Computed values

* KNaSiF6 in F-43m: HSE06, on the structure from r²SCAN+rVV10, of the electrons alone, at long wavelengths refractive index n (HSE06) 1.335, HSE06 birefringence 0.000